Calculated properties

According to r²SCAN+rVV10, the reaction C2H2(g) → C2H2* (addition to dangling bonds; one C atom bonds to each site) at the two atoms of one dimer (bare Si and bare Si) on adsorbate-free Si(001)-(2×1) (2.36 nm² cell) (remark: not checked against measurements; one of the step's bonds has already formed) has a reactant adsorption energy (negative if bound) of -0.73 eV.